First-principles data

ωB97X-D3(BJ) gives gaseous BF(OH2) (name: aquafluoroboron) (remark: the neutral has a lower form) a ZPVE of 0.716 eV, a lowest vibrational frequency in the harmonic approximation of 69 cm^-1 and a maximum harmonic vibrational wavenumber of 3938 cm^-1.

ωB97X-D3(BJ) gives gaseous Ir(CO)(PF3) (name: carbonyl(trifluorophosphine)iridium) a ZPVE of 0.502 eV and a maximum harmonic vibrational wavenumber of 2186 cm^-1.